Ag replacing Ni (AgNi) in Ti2Ni (Fd-3m) (1-in-8 replacement) was studied in MS1, where its N(E) within ~0.4 eV of EF equals 1.158 states/eV per atom. Within r2SCAN meta-GGA, a neutral As interstitial in In7As5Sb2 (Immm) (28-atom cell) is found to have a displacement d_max of the most displaced host atom of 2.355 Å. O substituting for N (next to 2 Ti and 4 Zr) in Zr3TiN4 (C2/m) (12.5% O) was studied in r2SCAN meta-GGA, where its N(E) within ~0.4 eV of EF equals 0.356 states/eV per atom. Zr6N5O (010) (C2/m) (film thickness 4.8 Å) was studied in MACE-MPA-0 (machine-learned potential), where its E_surf equals 2.6 J/m². Within PET-OMat-S (machine-learned potential), ScTiPd2 (110) (P4/mmm) (film thickness 8.9 Å) is found to have an E_surf of 1.2 J/m². The (110) facet of sellaite (magnesium difluoride) (film thickness 13.1 Å) was studied in HSE12, where its electron affinity (EA) equals 2.2 eV. Within r2SCAN meta-GGA, Nb replacing Ti (NbTi) in TiMo5Pt2 (P-4m2) (1-in-4 replacement) is found to have a N(E) within ~0.4 eV of EF of 0.981 states/eV per atom. Al substituting for Zn in YZnGe (P63/mmc) (1 in 12) was studied in HSE03, where its N(E) within ~0.4 eV of EF equals 0.220 states/eV per atom. ScFe4P2 (P42/mnm) was studied in DFT-LDA, where its net magnetization equals 0.2 μB/atom. Within rev-vdW-DF2, Ag replacing Ti (AgTi) (site 1 of 2) in HfZrTi2Si8 (Pm) (1-in-4 replacement) is found to have a N(E) within ~0.4 eV of EF of 0.275 states/eV per atom. Within r2SCAN meta-GGA, Pd2Au2AgCu2 (C2/m) is found to have a formation enthalpy of -0.1 eV atom⁻¹. Within r2SCAN meta-GGA, NbV2 (Fd-3m) is found to have a N(E) within ~0.4 eV of EF of 1.292 states/eV per atom. Within DFT-LDA, a thin film exposing the (100) face of Mn3Ga2Al2 (thickness t ≈ 8 Å (ordered-cell indices), In substitution at the outermost Al sites) is found to have a net magnetization of 1.1 μB/atom. SrAg2Bi2 (P4/nmm) was studied in MACE-MPA-0 (machine-learned potential), where its formation enthalpy equals -0.4 eV atom⁻¹. Within MS2, CdMg2HgS3Se (Amm2) is found to have an average volume per atom of 25 Å3/atom. Within HSE06 hybrid DFT, Si substituting for N (next to 2 Ga and 4 Sc) in Sc3GaN4 (Cmmm) (12.5% Si) is found to have a calculated widest gap in the density of states around EF of 0.754 eV and a calculated ε(lowest unoccupied) − ε(highest occupied) of 0.000 eV. Within DFT (PBEsol), neutral interstitial H (H(i)) in lutetium(III) fluoride (Pm-3m) (supercell of 32 atoms) is found to have a cell spin magnetic moment of 1 μB and a maximum site-projected spin moment of 0.895 μB. The (10-10) surface of Be2Re (P63/mmc) (11.3 Å film) was studied in HSE06 hybrid DFT, where its workfunction equals 4.6 eV. Within PET-OMAD-S (machine-learned potential), Y5N (R-3m) is found to have a lowest optical phonon frequency at Γ (imaginary shown as negative) of 35.73 cm⁻¹. InSnGaTe3 (Fmm2) was studied in HSE06 hybrid DFT, where its N(E) within ~0.4 eV of EF equals 0.361 states/eV per atom. Within vdW-DF-cx, Mn replacing Ti (MnTi) in ilmenite nickel titanium oxide (12.5% Mn-doped) (remark: not the ground state) is found to have a cell spin magnetic moment of 19 μB and a maximum site-projected spin moment of 2.739 μB. Zr3AlC2 MAX phase (P63/mmc) was studied in r2SCAN-L, where its N(E) within ~0.4 eV of EF equals 0.292 states/eV per atom. The (110) surface of SrPtO3 (Cmcm) (12.2 Å film) was studied in r2SCAN meta-GGA, where its electron affinity (EA) equals 4.1 eV. W3MoC2 (P2/m) was studied in r2SCAN+SOC, where its N(E) within ~0.4 eV of EF equals 0.488 states/eV per atom. A neutral Se-on-S antisite defect (SeS) (site 1 of 3) in Pb2SSe (Pm) (24-atom supercell, referenced to the pure elements) was studied in HSE06 hybrid DFT (remark: doubtful: it includes the strain energy of another functional's geometry), where its E_form equals -0.1 eV. Within r2SCAN meta-GGA, a neutral In-on-P antisite defect (InP) (site 5 of 6) in In2Ga2P3As (P3m1) (supercell of 48 atoms) is found to have a mean outward relaxation of the nearest neighbours around the defect of 0.171 Å and a displacement d_max of the most displaced host atom of 0.319 Å. Within HSE06 hybrid DFT, a neutral B interstitial in MgZrPd (P31m) (27-atom cell) (remark: doubtful: the average over energy may be far from the value at the Fermi level itself, and can even change the other way) is found to have a N(E) within ~0.4 eV of EF of 0.601 states/eV per atom. In2Al3As4Sb (Imm2) was studied in HSE06 hybrid DFT, where its formation enthalpy equals -0.4 eV atom⁻¹. Within HISS, Ir replacing Co (IrCo) in CoPd5 (R32) (1-in-4 replacement) is found to have a N(E) within ~0.4 eV of EF of 0.453 states/eV per atom, an electron spin polarization in an energy window around EF of -57.14 %, a cell spin magnetic moment of 15.16 μB and a maximum site-projected spin moment of 2.702 μB. A 2D form of ScHfTe4 (P2/m) (1-layer slab) was studied in vdW-DF-cx, where its workfunction equals 5.7 eV. A neutral O self-interstitial (O(i)) in La2BiO5 (C2) (supercell of 32 atoms) was studied in DFT (PBEsol) (remark: doubtful), where its calculated widest gap in the density of states around EF equals 1.213 eV. Ti2ZnAl3 (100) (Cmmm) (film thickness 7.7 Å) was studied in r2SCAN meta-GGA, where its workfunction equals 4.2 eV.